Computed values

* Ti4Pd4Cu4Ga2AlIn (No. 121): PET-OMAD-S (machine-learned potential) c44 77.65 GPa, VRH Poisson's ratio 0.372
* CsCl-type MgLa: r²SCAN c44 37.16 GPa, VRH Poisson's ratio 0.251
* V2Fe (I4/mmm), on the lattice of V2Ru: PET-OMat-S (machine-learned potential) c44 63.64 GPa, VRH Poisson's ratio 0.344, longitudinal wave velocity of the polycrystalline aggregate 6.284 km s⁻¹, polycrystalline transverse sound velocity 3.064 km s⁻¹, Debye temperature (elastic) 431.3 K
* Pd4CoNi4 (I4/mmm): EAM (force field) c44 77.51 GPa, VRH Poisson's ratio 0.356, longitudinal wave velocity of the polycrystalline aggregate 4.686 km s⁻¹, polycrystalline transverse sound velocity 2.215 km s⁻¹, Debye temperature (elastic) 316.4 K